Ni3ZrGe4 (space group Pm, monoclinic) by MACE-MPA-0 (machine-learned potential) -> atomic volume 15.5 Å3/atom
ZnCu2GeSTe3 (space group Amm2, orthorhombic) by r²SCAN -> atomic volume 25.0 Å3/atom
Ni4CoSi10 (space group C2/m, monoclinic), -3% [001] uniaxial strain by PET-OMat-S (machine-learned potential) -> atomic volume 13.0 Å3/atom
RhTa (space group Pmma, orthorhombic) by HSE -> atomic volume 15.5 Å3/atom
PdZrSi (space group Pnma, orthorhombic) by r²SCAN+D3(BJ) -> atomic volume 16.2 Å3/atom
Al2NiCo3 (space group Cm, monoclinic), +0.8% biaxial strain parallel to (100) by GGA-PBEsol -> atomic volume 11.3 Å3/atom
LiO2Br (space group P42/ncm) by rev-vdW-DF2 -> atomic volume 14.1 Å3/atom
Cd2Ga3AlIn2 (space group C2/m) by r²SCAN -> atomic volume 20.9 Å3/atom